First-principles data

## Cd4ZnSeTe4 [Cm]
Stillinger-Weber (force field) results
volume: 31 Å³ per atom

## Cu7Al6 intermetallic [R-3m], (10-11) surface, 4.1 Å thick layer
r2SCAN+D3(BJ) results
calculated band gap: 0.0 eV

## wurtzite MgSe [P63mc], Sn(Se), 1 out of 24
DFT (LDA) results
calculated widest gap near the Fermi level: 1.158 eV
observed: undoped MgSe (zincblende, F-43m): band gap 4.0 eV

## BaSr3Sn2O8 [Amm2]
r2SCAN-L results
remark: doubtful
hole mass (harmonic mean over directions): 1.508 m_e